At the DFT-PBE level, indium scandium aluminum nitride (In2ScAlN4) in Cm (remark: without LO-TO splitting) shows a highest zone-center phonon of 621 cm⁻¹.
At the DFT (LDA) level, ordered Ge0.375Si0.625 in P3m1 (remark: without LO-TO splitting) shows a highest zone-center phonon of 485 cm⁻¹.